Calculated properties

formula & theory & remark & E$_{TS}$ − E$_{IS}$, with the adsorbed reactant as initial state [eV] \\
\hline
the reaction CH2* → CH* + H* on Mo(110) & optB88-vdW//rev-vdW-DF2 & the same calculation in rev-vdW-DF2 missed its lab check & 0.20 \\
*CCHCCHCHO → *CCHCCHCO + *H over Ru(0001) & rev-vdW-DF2 & this method missed its lab check & 0.17 \\